{"compound": "diamond cubic Si", "system": "Sc in an interstitial position (Sc_i), charge +2, spin 1/2, about C3v symmetry, nucleus: Si with 4 Si at 2.35 to 2.47 Å and 1 Sc at 2.77 Å, 2.77 Å from the atom with the most spin, mean of 3 alike", "method": "hybrid DFT (HSE06)", "Voronoi spin population of the atom [electrons]": 0.024, "integrated s spin density inside the atomic PAW sphere [electrons]": -0.001, "PAW-sphere p spin population of the atom [electrons]": -0.001, "Nd↑ − Nd↓ in the atom's PAW sphere [electrons]": 0.003}
{"compound": "4H-SiC", "space_group": "P6_3mc, no. 186", "system": "H in an interstitial position next to H in an interstitial position (H_i–H_i), 4H polytype, charge -1, spin 1/2, about C1 symmetry, nucleus: Si with 4 C at 1.89 to 1.90 Å and 1 H at 1.95 Å, 1.95 Å from the atom with the most spin", "method": "PBEsol on HSE06 geometries", "remark": "this charge is never the stable one", "Voronoi spin population of the atom [electrons]": 0.019}
{"compound": "zinc blende Si0.5Ge0.5", "space_group": "F-43m, no. 216", "system": "Ge vacancy defect (Vac_Ge), an ordered alloy, charge -1, spin 1/2, about Cs symmetry, nucleus: Si with 4 Ge at 2.40 Å, 4.1 Å from the atom with the most spin, mean of 2 alike", "method": "DD-PBE0 on HSE06 geometries", "remark": "a lower, rearranged state exists; the state is in doubt; the ground state is unsure", "Voronoi spin population of the atom [electrons]": 0.019}
{"compound": "monoclinic HfO2", "space_group": "P2_1/c, no. 14", "system": "Co in an interstitial position (Co_i), charge +3, spin 1, about Ci symmetry, nucleus: Hf with 7 O at 2.01 to 2.30 Å, 4.72 Å from the atom with the most spin, mean of 2 alike", "method": "PBEsol on HSE06 geometries", "remark": "another electronic state than HSE06's", "Voronoi spin population of the atom [electrons]": 0.004}
{"compound": "ordered Hf0.5Zr0.5O2", "space_group": "Pc, no. 7", "system": "La incorporated on the Zr sublattice (La_Zr), polar orthorhombic phase, Hf and Zr in alternate (001) planes, charge +2, spin 3/2, about C1 symmetry, nucleus: La with 8 O at 2.29 to 2.91 Å, part of the defect, 4.7 Å from the atom with the most spin", "method": "r2SCAN on HSE06 geometries", "remark": "a lower, rearranged state exists; the ground state is unsure; the defect's images may have set the spin's place", "Voronoi spin population of the atom [electrons]": 0.045}
{"compound": "β-Si3N4", "space_group": "P6_3/m, no. 176", "system": "C incorporated on the Si sublattice (C_Si), charge +1, spin 1/2, about Cs symmetry, nucleus: Si with 4 N at 1.73 to 1.75 Å, 3.34 Å from the atom with the most spin, mean of 2 alike", "method": "DD-PBE0 on HSE06 geometries", "Voronoi spin population of the atom [electrons]": 0.000}
{"compound": "α-quartz SiO2", "space_group": "P3_221, no. 154", "system": "Al incorporated on the Si sublattice next to N incorporated on the O sublattice (Al_Si–N_O), charge 0, spin 1, about C1 symmetry, nucleus: Si with 3 O at 1.59 Å and 1 N at 1.77 Å, 1.77 Å from the atom with the most spin", "method": "DD-PBE0 on HSE06 geometries", "Voronoi spin population of the atom [electrons]": 0.007}